Calculated properties

When YNiGe2 in Cmcm is calculated with G0W0 from r2SCAN, the G0W0 electron lifetime at 2 eV is 13.5 fs, the electron IMFP at 2 eV (G0W0) is 6.6 nm, the electron IMFP at 5 eV (G0W0) is 1.2 nm, the τ_h at 2 eV (G₀W₀) is 6.9 fs and the hole λ_inel (2 eV, G₀W₀) is 1.2 nm.